Simulation summary

Compound & Case & Functional & Remark & avg. bond length (stretching bonds) [Å] \\
\hline
SiO$_{2}$(101) (α-cristobalite, 4.9 single silanols/nm²) & band of the O-H stretch of OH bonded to Si (one mode per cell) at the reacting site after the step Zr-O-H* + HfCl4 → Zr-O-HfCl3* + HCl (earlier: ZrCl4 binds at O-H and loses Cl as HCl, then H2O replaces the grafted group's Cl with OH, releasing HCl (three times)), 1.6 nm² supercell & PBEsol & the product may have lower forms & 0.975 \\